Calculations on the etch step (*O)SiF3 + H2O(g) → *OH + SiF3(OH)(g) (H2O breaking the last Si-O back bond; once the site has reacted with 2 HF) on amorphous SiO2 with 4.1 F per nm² (at the Si that starts bonded to F at 1.56, F at 1.57, F at 1.57 and O at 1.60 Å, whose 1.60 Å bond breaks, 1.45 nm² cell) with HSE06-D3(BJ)//r²SCAN+rVV10 with a ωB97M-V cluster correction (remark: r2SCAN+rVV10 missed its lab check on barriers; one patch of a glass that a learned potential made; one site of one small amorphous model; the surface is metastable, as it has a lower form) yield an E(TS) − E(adsorbed reactants) of 1.28 eV, a transition-state energy relative to the separated reactants of 0.73 eV and an activation energy of the reverse reaction starting from the adsorbed products of 1.00 eV.